Computed values

- surface-hydroxylated bixbyite-structured In₂O₃(111) bearing 3.4 bridge-bonded OH per nm², surface In atom (bonded to 5 O, and to F of the adsorbate; 1.4 Å below the adsorbate-free surface's top heavy atom; one of 2 alike) beside the adsorbed product of the step O-H* + WF6 → O-WF5* + HF, adsorbate coverage of 0.56 per nm²: r2SCAN ΔSCF on r2SCAN+rVV10 geometries (remark: its lab check passed, but had no case like this; its calibration, in a metal, may not carry over; the product may have lower forms) In 3d5/2 core ionization energy (relative to the vacuum level of the surface with no adsorbate, calibrated using one experimental peak) 448.59 eV